{"compound": "H-terminated Si(111) (one H per surface Si atom)", "system": "band of the rock of CH3 bonded to Si (the highest in wavenumber of 3 such; 3 modes per cell) at the reacting site after the step Si-H* + SiMe3(NMe2) → Si-SiMe3* + HNMe2, 1.2 nm² cell", "method": "DFT-PBEsol", "remark": "the product may have lower forms", "intensity-weighted mean harmonic frequency [cm^-1]": 820}
{"compound": "α-cristobalite SiO2(101) with 4.9 NH2 per nm²", "system": "band of the symmetric N-H stretch of weakly hydrogen-bonded NH2 bonded to Si (the lower in wavenumber of 2 such; 4 modes per cell) at the reacting site before the step N-H* + HfCl4 → N-HfCl3* + HCl, 1.6 nm² cell", "method": "HSE06-D3(BJ)", "remark": "such values missed their lab check in r2SCAN+rVV10; one of several forms of this termination", "intensity-weighted mean harmonic frequency [cm^-1]": 3477}